According to Stillinger-Weber (force field), ordered Cd0.2Hg0.8Te (I-4m2, tetragonal) has a VRH shear modulus G of 15.44 GPa, an E_Hill of 41.31 GPa, an elastic modulus C11 of 65.03 GPa, an elastic modulus C12 of 27.51 GPa, an elastic modulus C13 of 34.60 GPa and an elastic modulus C33 of 57.84 GPa. In experiments on Cd0.2Hg0.8Te (alloy, F-43m), the Young's modulus is 48.1 GPa (single crystal, (111) face, Bridgman-grown).
According to TPSS, TaNbP2 (P-6m2) has an electronic density of states near the Fermi level (within about 0.2 eV) of 0.176 states/eV per atom.
According to HSE06@PBE, Al4TeSe2S (P3m1) (+0.8% uniaxial strain along [1-100]) has a theoretical electronic band gap of 1.16 eV.
According to PET-OMat-S (machine-learned potential), TaNbAl6 (C2/m) has a compression modulus of 126 GPa.